DFT results

* SrCa2F6 (space group I4/mmm), +1% biaxial strain in the (001) plane: DFT-LDA hole effective mass (harmonic mean over directions) 1.843 m₀, total energy per atom referenced to zero strain 1.563 meV/atom, mean in-plane normal stress in the tension-positive convention 1.843 GPa
* β-tridymite SiO2 (space group P63/mmc), -1.2% biaxial strain in the (0001) plane: AM05 (remark: doubtful) hole effective mass (harmonic mean over directions) 1.387 m₀
* WGePbO₆ (space group P2), on the lattice of ZrGePbO6: DFT (PBE) (remark: doubtful) hole effective mass (harmonic mean over directions) 2.462 m₀
* cubic perovskite CsGeCl₃: AM05 hole effective mass (harmonic mean over directions) 0.083 m₀
* ordered WS₀.₅Se₁.₅ (space group C2/m), +1.5% shear strain between [010] and [100]: GFN1-xTB (tight binding) hole effective mass (harmonic mean over directions) 0.762 m₀, total energy per atom referenced to zero strain 0.226 meV/atom, shear component of the stress tensor 0.260 GPa
* TaSbO₅ (space group Amm2), -2.4% uniaxial strain along [010]: DFT (PBEsol) hole effective mass (harmonic mean over directions) 2.034 m₀, total energy per atom referenced to zero strain 6.655 meV/atom, uniaxial stress (+ tensile, − compressive) -6.221 GPa
* Hf2SnGeO8 (space group Cmmm), +1.5% biaxial strain in the (010) plane: DFT (PBEsol) hole effective mass (harmonic mean over directions) 1.737 m₀, total energy per atom referenced to zero strain 9.060 meV/atom, mean in-plane normal stress in the tension-positive convention 8.455 GPa
* ordered In₀.₄Al₀.₆N (space group R3̄m): DFT-LDA (remark: doubtful) hole effective mass (harmonic mean over directions) 0.753 m₀
* RbCl (space group Pm3̄m), +0.5% biaxial strain in the (110) plane: PBEsol+SOC (remark: doubtful) hole effective mass (harmonic mean over directions) 1.406 m₀
* HfWO₅ (space group Pmn2₁): DFT (PBE) (remark: doubtful) hole effective mass (harmonic mean over directions) 1.692 m₀
* Ba3In2O5F2 (space group I4/mmm): DFT (PBEsol) hole effective mass (harmonic mean over directions) 0.773 m₀
* ordered In₀.₂₅Ga₀.₇₅N (space group Pm): DFT (PBE) hole effective mass (harmonic mean over directions) 0.299 m₀
* YSc₂GaN₄ (space group Cm): DFT (PBEsol) hole effective mass (harmonic mean over directions) 0.493 m₀
* ZrBr₄ (space group P2/c), +1.5% biaxial strain in the (001) plane: optB86b-vdW (remark: doubtful) hole effective mass (harmonic mean over directions) 1.216 m₀
* MgZn5O6 (space group P3m1), +2% biaxial strain in the (0001) plane, other dimensions held: DFT (PBEsol) hole effective mass (harmonic mean over directions) 0.547 m₀, mean in-plane normal stress in the tension-positive convention 5.962 GPa
* RbLiS2 (space group P3m1): DFT (PBEsol) (remark: doubtful) hole effective mass (harmonic mean over directions) 1.410 m₀
* Mg₂TiSiO₆ (space group R3), +1.6% biaxial strain in the (10-10) plane: DFT-LDA hole effective mass (harmonic mean over directions) 1.676 m₀
* Ga₂BP₃ (space group P3m1): WC hole effective mass (harmonic mean over directions) 0.240 m₀
* Ba2CaHf3O9 (space group P-3m1): r2SCAN meta-GGA (remark: doubtful) hole effective mass (harmonic mean over directions) 1.298 m₀
* LaAlO3 (space group Imma), +3.6% biaxial strain in the (001) plane, other dimensions held: DFT (PBEsol) (remark: doubtful) hole effective mass (harmonic mean over directions) 1.762 m₀
* La2Si2O7 (space group P21/m), +1% biaxial strain in the (001) plane: DFT (PBEsol) hole effective mass (harmonic mean over directions) 1.923 m₀, total energy per atom referenced to zero strain 1.624 meV/atom, mean in-plane normal stress in the tension-positive convention 1.784 GPa
* ordered InP₀.₈₇₅As₀.₁₂₅ (space group Cm), -3% biaxial strain in the (010) plane, other dimensions held: r2SCAN meta-GGA hole effective mass (harmonic mean over directions) 0.202 m₀, total energy per atom referenced to zero strain 25.50 meV/atom, mean in-plane normal stress in the tension-positive convention -5.484 GPa
* ordered Sn₀.₅Si₀.₅C (space group P6̄m2): rev-vdW-DF2 hole effective mass (harmonic mean over directions) 0.593 m₀, G_VRH 35.02 GPa, modulus of elasticity (Hill average) 90.78 GPa, c11 356.4 GPa, c12 171.5 GPa
* AgCuBr₂ (space group R3m), +1.5% uniaxial strain along [0001]: DFT (PBE) hole effective mass (harmonic mean over directions) 0.517 m₀, total energy per atom referenced to zero strain 0.636 meV/atom, uniaxial stress (+ tensile, − compressive) 0.534 GPa
* Mg₂ZnO₃ (space group P3̄m1): LDA (VWN) hole effective mass (harmonic mean over directions) 1.076 m₀
* Sc2GaAlS6 (space group Cm): optB88-vdW hole effective mass (harmonic mean over directions) 1.629 m₀
* Bi₂VAsO₈ (space group I4̄), +1.6% biaxial strain in the (110) plane: DFT (PBEsol) (remark: doubtful) hole effective mass (harmonic mean over directions) 1.137 m₀
* Ca₂TiSnO₆ (space group P4/mmm), at 3 GPa: DFT (PBE) hole effective mass (harmonic mean over directions) 1.189 m₀
* Ga₅AlN₆ (space group R3), +0.5% uniaxial strain along [0001]: r2SCAN+D3(BJ) hole effective mass (harmonic mean over directions) 0.493 m₀
* YGa2N3 (space group P3m1): DFT (PBE) hole effective mass (harmonic mean over directions) 1.334 m₀
* ordered Zr₀.₅Ti₀.₅O₂ (space group P2/c), +1% biaxial strain in the (010) plane: DFT (PBE) (remark: doubtful) hole effective mass (harmonic mean over directions) 1.801 m₀
* ordered NiCl₁.₅Br₀.₅ (space group C2/m), +3% biaxial strain in the (001) plane, other dimensions held: rev-vdW-DF2 hole effective mass (harmonic mean over directions) 1.191 m₀, maximum spin magnetic moment on a single atom 1.436 μB, total energy per atom referenced to zero strain 11.74 meV/atom, mean in-plane normal stress in the tension-positive convention 3.207 GPa